Calculated properties

Crystal & Space group & Functional & Remark & Largest atomic spin magnetic moment [Bohr magnetons] \\
\hline
Ba2MnO3 & C2/c & PW91+U & not the ground state & 4.456 \\
CaIrO3 & Cmcm & LDA & doubtful & 0.001 \\